Calculations on a (100) slab of orthorhombic Bi2Co2ScTa (space group No. 31) (4.3 Å slab) with DFT-r2SCAN yield a surface energy of 1.43 J/m2.
Calculations on a (110) slab of orthorhombic HNSr (space group No. 63) (12.0 Å slab) with SCAN (remark: doubtful: it includes the strain energy of another functional's geometry) yield a surface energy of 0.57 J/m2.
With DFT (LDA), we obtain for the (100) surface of Zn2SiO4 (space group I-42m) (11.8 Å film) (remark: doubtful: it includes the strain energy of another functional's geometry) a surface energy of 1.05 J/m2.
Calculations on a (11-20) slab of rhombohedral LaLuO2 (space group No. 166) (6.7 Å slab) with WC (remark: doubtful: it includes the strain energy of another functional's geometry) yield a surface energy of 1.74 J/m2.
Calculations on the (010) surface of BaPdO3 (space group C2/m) (5.6 Å film) with DFT-r2SCAN yield a surface energy of 0.77 J/m2.
With DFT-HSE06, we obtain for a (11-20) slab of hexagonal AlAsCaO (space group No. 186) (9.7 Å slab) a surface energy of 0.82 J/m2.
Calculations on the (100) surface of CoSi (space group Pnma) (7.9 Å film) with DFT-HSE06 (remark: doubtful: it includes the strain energy of another functional's geometry) yield a surface energy of 2.30 J/m2.
With PET-OMAD-S (machine-learned potential), we obtain for a (001) slab of tetragonal GeMgY (space group No. 139) (15.1 Å slab) a surface energy of 0.85 J/m2.
With vdW-DF2, we obtain for the (110) surface of TiNb (space group I4/mmm) (14.7 Å film) (remark: doubtful: it includes the strain energy of another functional's geometry) a surface energy of 1.65 J/m2.
With r²SCAN+SOC, we obtain for a (110) slab of cubic HfMgPdPt (space group No. 216) (4.6 Å slab) (remark: doubtful: it includes the strain energy of another functional's geometry) a surface energy of 1.47 J/m2.
With DFT-r2SCAN, we obtain for a (10-10) slab of hexagonal AlCo5 (space group No. 189) (11.2 Å slab) a surface energy of 2.56 J/m2.
With WC, we obtain for the (110) surface of Mg5Cu4Zn (space group P4/mmm) (8.8 Å film) (remark: doubtful: it includes the strain energy of another functional's geometry) a surface energy of 1.19 J/m2.
Calculations on a (110) slab of tetragonal Al2NiRu2 (space group No. 107) (4.2 Å slab) with DFT-r2SCAN yield a surface energy of 2.19 J/m2.
With DFT-PBEsol, we obtain for a (001) slab of wolframite-type GaO4Ta (9.9 Å slab) a surface energy of 1.47 J/m2.
With r²SCAN+rVV10, we obtain for a (110) slab of tetragonal O4PbZr (space group No. 109) (4.9 Å slab) (remark: doubtful: it includes the strain energy of another functional's geometry) a surface energy of 1.39 J/m2.
With SOGGA, we obtain for a (010) slab of orthorhombic Pd6YZn5 (space group No. 65) (6.2 Å slab) (remark: doubtful: it includes the strain energy of another functional's geometry) a surface energy of 1.70 J/m2.
Calculations on a (110) slab of cubic Cu2MgSc (space group No. 225) (4.5 Å slab) with DFT-HSE06 (remark: doubtful: it includes the strain energy of another functional's geometry) yield a surface energy of 1.24 J/m2.
With DFT-PBEsol, we obtain for a (110) slab of monoclinic Ga2Ge4La3 (space group No. 12) (12.0 Å slab) a surface energy of 0.86 J/m2.
Calculations on a (111) slab of fluorite-type H2Ti (10.1 Å slab) with DFT (LDA) (remark: doubtful: it includes the strain energy of another functional's geometry) yield a surface energy of 1.78 J/m2.
Calculations on a (10-10) slab of trigonal OPb2Ti6 (space group No. 164) (10.3 Å slab) with MACE-MPA-0 (machine-learned potential) yield a surface energy of 1.16 J/m2.
With DFT-r2SCAN, we obtain for the (010) surface of CN (space group Pnnm) (10.6 Å film) a surface energy of 2.25 J/m2.
Calculations on a (100) slab of orthorhombic Mg3SSe2 (space group No. 71) (3.8 Å slab) with DFT-HSE06 yield a surface energy of 0.56 J/m2.
With BEEF-vdW, we obtain for the (10-10) surface of BaRhPt2Ga4 (space group R-3m) (6.1 Å film) (remark: doubtful: it includes the strain energy of another functional's geometry) a surface energy of 1.01 J/m2.
Calculations on a (10-10) slab of hexagonal Al3Co2PtZr3 (space group No. 189) (18.0 Å slab) with DFT-HSE06 (remark: doubtful: it includes the strain energy of another functional's geometry) yield a surface energy of 2.24 J/m2.
With DFT-PBEsol, we obtain for a (001) slab of monoclinic IrN2 (space group No. 14) (4.6 Å slab) (remark: doubtful) a surface energy of 0.73 J/m2.
With DFT-HSE06, we obtain for a (11-20) slab of rhombohedral C4Cr2NbTa (space group No. 166) (7.7 Å slab) (remark: doubtful: it includes the strain energy of another functional's geometry) a surface energy of 3.61 J/m2.
Calculations on a (100) slab of monoclinic AgBr2I (space group No. 12) (11.0 Å slab) with DFT-HSE06 yield a surface energy of 0.03 J/m2.
With DFT (LDA), we obtain for a (101) slab of tetragonal Li6S2Se (space group No. 139) (11.9 Å slab) (remark: doubtful: it includes the strain energy of another functional's geometry) a surface energy of 0.55 J/m2.
Calculations on the (10-10) surface of BaCu2Al (space group R-3m) (7.4 Å film) with DFT-PBEsol yield a surface energy of 1.12 J/m2.
With DFT-HSE06, we obtain for a (10-10) slab of hexagonal MgNSc2 (space group No. 194) (11.1 Å slab) (remark: doubtful: it includes the strain energy of another functional's geometry) a surface energy of 1.41 J/m2.
With DFT-r2SCAN, we obtain for a (010) slab of monoclinic F4MnZn (space group No. 14) (4.8 Å slab) (remark: not the ground state) a surface energy of 0.64 J/m2.
With DFT-r2SCAN, we obtain for a (100) slab of tetragonal Au2GaLaSi (space group No. 129) (8.7 Å slab) a surface energy of 1.20 J/m2.